clean m-ZrO2(-111), surface Zr atom (bonded to 5 O, and to F of the adsorbate; 1.4 Å below the adsorbate-free surface's top heavy atom) beside reacted XeF2 (split into Xe (on Zr) and 2 × F (on Zr)), adsorbed at an areal density of 0.75/nm² by HSE06 ΔSCF on r2SCAN+rVV10 geometries (remark: its lab check passed, but had no case like this; its calibration, in a metal, may not carry over; other products may be lower; less sure for a transition metal in a compound) → Zr 3d5/2 BE (vs. E_vac of the adsorbate-free surface, one-point calibration to experiment) 186.89 eV